crystal & symmetry & system & theory & N(E) within ~0.2 eV of E$_{F}$ [states/eV per atom] \\
\hline
Sr$_{2}$Cu & Pnnm, orthorhombic & keeping the Sr$_{2}$Au lattice & HSE06 hybrid DFT & 0.618 \\